Calculated properties

At the r2SCAN + one-dimensional multiphonon theory with HSE06 coupling level, a C_i center in monoclinic zirconia (overall spin moment 0 μB when the defect charge is +4, 1 μB when it is +3, metastable arrangement when it is +3) (remark: one charge is never the lowest (negative U); from an extrapolated curve; other routes probably dominate; near or past the s-wave limit, so it only shows fast capture; such values missed their lab check badly, and real capture can be far faster) shows an electron trapping cross-section at 300 K, direct multiphonon mechanism, trap charge +4 before capture of 1e-13 cm².